Task: estimate the RPBE//r2SCAN+rVV10 result for the removal of one surface atom as Rh(g) on initially bare Rh(100), after adsorbing 3.5 N per nm² (1.15 nm² cell) (remark: not checked against measurements; an upper bound).
Answer: ΔE_removal at the most favorable site found, with any ligands drawn from the surface 5.34 eV

Task: estimate the RPBE//r2SCAN+rVV10 result for the removal of one surface atom as H2O(g) on initially bare rutile GeO2(110), after adsorbing 1.9 HBr per nm² (1.07 nm² cell) (remark: not checked against measurements; an upper bound; sensitive to the slab's thickness).
Answer: ΔE_removal at the most favorable site found, with any ligands drawn from the surface 2.75 eV

Task: estimate the r2SCAN+rVV10 result for the removal of one surface atom as SiBr4(g) on 4H-SiC(0001) with each top Si singly capped by H, 12.2 H per nm² of which are replaced by Br (surface unit cell of 0.98 nm²) (remark: not checked against measurements; a rebuilt layer, which a real surface needn't reach; an upper bound; on the hexagonally stacked one of this polytype's two terraces).
Answer: ΔE_removal at the most favorable site found, with any ligands drawn from the surface -0.02 eV

Q: What does r2SCAN+rVV10 give for the removal of one surface atom as Mo(g) on molybdenum (211) surface, bare before adsorption, with 2.1 × 10¹⁴ Br atoms/cm² adsorbed (surface unit cell of 0.97 nm²) (remark: not checked against measurements; an upper bound; its electronic state is in doubt; r2SCAN+rVV10's magnetism here may be an artefact)?
A: The ΔE_removal at the most favorable site found, with any ligands drawn from the surface is 7.15 eV.

Q: What does r2SCAN+rVV10 give for the removal of one surface atom as TiCl(g) on rearranged form of bare C54-TiSi2(001), after adsorbing 7.7 Cl per nm² (1.57 nm² cell) (remark: not checked against measurements; a rebuilt layer, which a real surface needn't reach; an upper bound)?
A: The ΔE_removal at the most favorable site found, with any ligands drawn from the surface is 5.43 eV.

Q: What does RPBE//r2SCAN+rVV10 give for the removal of one surface atom as SiI4(g) on originally adsorbate-free Si(100) with buckled dimer rows in p(2×2) order, with 13.5 I nm⁻² added by adsorption (surface unit cell of 1.18 nm²) (remark: not checked against measurements; a rebuilt layer, which a real surface needn't reach; an upper bound)?
A: The ΔE_removal at the most favorable site found, with any ligands drawn from the surface is -2.39 eV.

Task: estimate the HSE06//r2SCAN+rVV10 result for the removal of one surface atom as TiF4(g) on SrO-terminated tetragonal SrTiO3(001), initially clean, with 9.9 HF nm⁻² adsorbed (surface unit cell of 1.21 nm²) (remark: not checked against measurements; a rebuilt layer, which a real surface needn't reach; an upper bound).
Answer: ΔE_removal at the most favorable site found, with any ligands drawn from the surface 4.78 eV

Task: estimate the rev-vdW-DF2//r2SCAN+rVV10 result for the removal of one surface atom as Ru(g) on ruthenium (10-10) surface, bare before adsorption, with 13.1 × 10¹⁴ N atoms/cm² adsorbed (surface unit cell of 0.92 nm²) (remark: not checked against measurements; a rebuilt layer, which a real surface needn't reach; an upper bound; r2SCAN+rVV10's magnetism here may be an artefact).
Answer: ΔE_removal at the most favorable site found, with any ligands drawn from the surface 7.60 eV